DFT results

r2SCAN+rVV10 run on Ag2BiGeO5 (space group P-1) finished: theoretical direct gap Eg^dir = 0.41 eV
r²SCAN run on ordered CuI0.5Br0.5 (space group P3m1, no. 156) finished: calculated density = 5.48 g/cc, energy relative to competing phases = 38 meV/atom, energy of cohesion = 2.85 eV atom⁻¹